First-principles data

We ran HSE06 on r²SCAN geometries on an O atom (bonded to 2 Ga and 1 Zn; 3.50 Å from the defect) at interstitial H (charge -1; as H on metal; nearest metals Ga at 1.6 Å, Zn at 2.4 Å, Ga at 2.8 Å, Zn at 2.9 Å and Ga at 3.0 Å) in amorphous indium gallium zinc oxide with an atomic ratio of In:Ga:Zn = 1:4:1 (remark: such values missed their lab check; a learned potential made the glass; usually not the lowest form at this charge) and found that its quadrupole coupling C_Q of ¹⁷O is 5.78 MHz.
When an O atom (of a hydroxyl; neighbours In at 2.16 Å (which has 6 O), In at 2.20 Å (6 O), In at 2.36 Å (6 O); H at 0.975 Å; 0.98 Å from the defect) at interstitial H (charge +1; as a hydroxyl; nearest metals In at 2.5 Å, Zn at 2.6 Å, In at 2.6 Å, Zn at 2.7 Å and Zn at 2.8 Å) in amorphous In-Ga-Zn oxide (In:Ga:Zn = 2:1:3) is calculated with r²SCAN (remark: not checked against measurements; a learned potential made the glass; without the cell's charged background, about 0.2 eV higher per unit of positive charge; with the core hole its sign may differ), the initial-state O 1s binding-energy shift (relative to its element's mean in the defect-free film) is 0.94 eV and the initial-state O 1s binding-energy shift (relative to the same atom without the defect) is 1.42 eV.